ScAl3O6 (R32, no. 155) (R32 order with 50% unlike pairs) was studied in r2SCAN, where its computed bandgap equals 5.33 eV.
LiAlCr4S8 (F-43m, no. 216) was studied in PBE, where its computed bandgap equals 0.57 eV.
ordered BaAgP0.5Sb0.5 (P-6m2, no. 187) (on the lattice of Ba2Ag2PAs) was studied in PBEsol, where its computed bandgap equals 0.00 eV.
Within rSCAN, ordered Sn0.25Ge0.25Si0.5O2 (Pmmm, no. 47) (+0.8% uniaxial strain along [010]) is found to have a computed bandgap of 3.16 eV.